Within r2SCAN+rVV10, a single Pt adatom on hydroxylated α-Al2O3(0001), with 15.3 bridging OH per nm² (no reaction with the surface) (remark: this method missed its lab check) is found to have a binding energy relative to the free atom (positive = bound) of 1.98 eV.
Within r2SCAN+rVV10, tetrakis(dimethylamido)hafnium adsorbed on a full inhibitor layer of (dimethylamino)trimethylsilane (bound by SiMe3(NMe2) → SiC5H14N* + ½ H2; 1.9 per nm²) on Ru (0001), bare (simulation cell cross-section 1.57 nm²) is found to have a closest approach of the molecule's Hf to any inhibitor H atom of 3.33 Å, a vertical position of the precursor's Hf atom relative to the topmost non-hydrogen atom of the unperturbed layer, positive above of 2.7 Å and an adsorbate net charge from Bader analysis of 0.01 e.